Calculated properties

| Compound | System | Method | Remark | Tensile (+) or compressive (−) surface stress along the cell's 5.01 Å axis [N/m] | Surface stress in the in-plane direction orthogonal to the 5.01 Å edge of the surface cell (positive values tensile) [N/m] | Magnitude of the shear component of the surface stress along the 5.01 Å axis [N/m] |
|---|---|---|---|---|---|---|
| a free-standing (101) film of 8 cation layers cut from polar orthorhombic (Pca21) HfO2 | polar axis c, with 4 H2O taken up on each face and 1 × (H⁺ taken off on the positive face and H⁺ added on the negative face) per 36 Å² cell | r2SCAN+rVV10 | not checked against measurements | 0.27 | 0.07 | 0.51 |